Calculated properties

A neutral F vacancy (V<sub>F</sub>) (site 2 of 3) in scandium indium fluoride (Sc<sub>2</sub>InF<sub>7</sub>) [Cmmm] (30-atom supercell) was studied in HISS, where its calculated energy gap between occupied and unoccupied states equals 1.763 eV, its total spin moment per cell equals 1 Bohr magnetons and its max. atomic spin moment m<sub>s</sub> equals 0.084 Bohr magnetons.
The (110) surface of Hf3Cu [P4/mmm] (4.4 Å film) was studied in r2SCAN+rVV10, where its work function Φ equals 4.09 eV.